Q: What does vdW-DF2 give for atomic Cl adsorbed on Cu(100), with half a layer of Cl in fourfold hollows (c(2×2)) (coverage 0.99 per nm²)?
A: The shortest bond from adsorbate Cl to surface Cu is 2.47 Å.